DFT results

4H-SiC (P63mc) with Mn on 2.78% of the Si sites (1.3×10²¹ cm⁻³), periodic array of neutral dopants, site beside 4 C (quasi-cubic), at the undoped r2SCAN lattice, site symmetry 3m, no spin-orbit coupling | LAK on r2SCAN geometries (remark: not checked against measurements; another form is close in energy, and other methods may prefer it; the conduction band edge is ill-defined) | shift on doping of the fourth-lowest level into which the conduction band edge splits (minority spin) 0.238 eV | spectral weight of the fourth-lowest level into which the conduction band edge splits (minority spin) 23 % | shift on doping of the fifth-lowest level into which the conduction band edge splits (minority spin) 0.721 eV | spectral weight of the fifth-lowest level into which the conduction band edge splits (minority spin) 10 %